Task: estimate the HSEsol result for the (1 0 0) Hf2CoSn surface in P21/m (16.3 Å thick film).
Answer: theoretical E_gap 0.0 eV

Q: What does HSE06 give for the (1 0 0) MgLu2Ge2 surface in P4/mbm (7.1 Å thick film)?
A: The vacuum work function is 3.3 eV.

Measurements on undoped BN (hexagonal, P63/mmc) find a band gap of 5.95 eV.
Task: estimate the HSE06 result for Ga substituting for B in h-BN in P63/mmc (12.5% Ga).
Answer: theoretical largest energy gap near the Fermi level 3.598 eV and theoretical gap between the highest occupied and lowest unoccupied levels 3.598 eV

Q: What does r2SCAN give for the (001) surface of TiMoSi4 in C2/m (21.2 Å film)?
A: The vacuum work function is 4.4 eV.

Task: estimate the r²SCAN+rVV10 result for a sheet of TiSnPtS6 in Cm (2 layers).
Answer: cleavage energy E_cl 0.3 J/m2

Task: estimate the r²SCAN+rVV10 result for Co substituting for Pt (4-fold site) in Ba2Pt3CuGe4 in C222 (1 in 9).
Answer: D(E) averaged from about 0.4 eV below to about 0.4 eV above E_F 0.512 states/eV per atom

Q: What does AM05 give for the (0 1 0) MgRh2Zn3 surface in P21/m (4.0 Å thick film) (remark: doubtful: it includes the strain energy of another functional's geometry)?
A: The γ_surf is 1.8 J/m2.

Task: estimate the HSE06 result for a Ni substitutional on Si (site 4 of 6) in Ru5Co3Ge2Si6 in P4mm (Ni doping level: 16.7%).
Answer: D(E) averaged from about 0.4 eV below to about 0.4 eV above E_F 0.181 states/eV per atom, near-E_F spin polarization 8.33 % and largest on-site spin moment 1.913 μB